When Ti2CuAl3 (P-6m2) is calculated with hybrid DFT (HSE06) (remark: doubtful: it includes the strain energy of another functional's geometry), the E_form is -0.37 eV atom⁻¹.